DFT results

Pb2Si3Ge5 (I-4m2, #119), substitutional P on the Ge site (site 1 of 3), 20% P-doped by r²SCAN → density of states within about 0.4 eV of the Fermi energy 0.235 states/eV per atom
In2TeSe (R3m, #160), two-dimensional structure, 3L by PW91 → calculated electronic band gap 0.5 eV
(010)-oriented baddeleyite titanium dioxide surface, 7.3 Å thick film by PBE → EA 3.8 eV [experiment: TiO2 (phase not stated): electron affinity = 4.2 eV (approximate, solar cell photoanode)]
ScGe2SbTe5 (P3m1), neutral Te vacancy (next to 6 Ge), 36-atom cell by HSEsol → calculated widest DOS gap near the Fermi level EF 0.505 eV, calculated E_LUMO − E_HOMO 0.505 eV
(010)-oriented InGaAlAs3 surface (Imm2, #44), 10.4 Å thick film by PBE → γ_surf 0.6 J/m²
GaBAs2 (P3m1), (11-20) surface, 5.6 Å film by PET-OMat-S (machine-learned potential) → γ_surf 0.4 J/m²
ScInAlN3 (P3m1, #156) by PBEsol → electron effective mass 0.53 mₑ
WMo (Cmmm) by SevenNet-0 (machine-learned potential) → heat of formation 0.0 eV/atom
In2PSb (R3m, #160), neutral antisite P on the In sublattice (next to 3 P and 1 Sb), 28-atom supercell, referenced to the pure elements by PET-OMat-S (machine-learned potential) → ΔEf 2.0 eV
(100)-oriented Mn2RuPtP2 surface (Pmn2_1, #31), 7.3 Å thick film by PBEsol → density of states within about 0.2 eV of the Fermi energy 0.695 states/eV per atom, spin polarization near the Fermi level 3.75 %, maximum local spin moment 2.994 μB
(110)-oriented cristobalite-like germanium diselenide surface (I-42d, #122), 6.1 Å thick film by PBE (remark: doubtful: it includes the strain energy of another functional's geometry) → γ_surf 0.5 J/m²
Mg3SSe2 (I-4m2, #119) by SevenNet-l3i5+D3(BJ) (machine-learned potential) → heat of formation -1.3 eV/atom